DFT results

Within r2SCAN, Ra2CaUO6 (space group C2/m) is found to have a mean Bader effective charge QB of Ra of 1.63 e, a mean Bader effective charge QB of Ca of 1.58 e, a mean Bader effective charge QB of U of 2.91 e and a mean Bader effective charge QB of O of -1.29 e.

Within r²SCAN+rVV10, Na4SrGe2Se6 (space group C2) is found to have a mean Bader effective charge QB of Na of 0.86 e, a mean Bader effective charge QB of Sr of 1.52 e, a mean Bader effective charge QB of Ge of 0.81 e and a mean Bader effective charge QB of Se of -1.10 e.

La4Rh2In5 (space group P2/m) was studied in r2SCAN, where its mean Bader effective charge QB of La equals 1.34 e, its mean Bader effective charge QB of Rh equals -1.30 e and its mean Bader effective charge QB of In equals -0.55 e.

La2IrCu3Sn4 (space group P-4m2) was studied in r2SCAN, where its mean Bader effective charge QB of La equals 1.55 e, its mean Bader effective charge QB of Ir equals -1.35 e, its mean Bader effective charge QB of Cu equals -0.40 e and its mean Bader effective charge QB of Sn equals -0.13 e.

Within r2SCAN, FrAsTeO6 (space group P312) is found to have a mean Bader effective charge QB of Fr of 0.94 e, a mean Bader effective charge QB of As of 2.83 e, a mean Bader effective charge QB of Te of 3.39 e and a mean Bader effective charge QB of O of -1.19 e.

Within r²SCAN+U, BaCo3(CO3)4 (space group R3) is found to have a mean Bader effective charge QB of Ba of 1.66 e, a mean Bader effective charge QB of Co of 1.51 e, a mean Bader effective charge QB of C of 2.36 e and a mean Bader effective charge QB of O of -1.30 e.

Within r2SCAN, SrIrGaAl3 (space group Pmma) is found to have a mean Bader effective charge QB of Sr of 1.31 e, a mean Bader effective charge QB of Ir of -4.34 e, a mean Bader effective charge QB of Ga of -0.56 e and a mean Bader effective charge QB of Al of 1.20 e.

Within r2SCAN, Ba4GeSb (space group Pnma) is found to have a mean Bader effective charge QB of Ba of 1.02 e, a mean Bader effective charge QB of Ge of -2.16 e and a mean Bader effective charge QB of Sb of -1.94 e.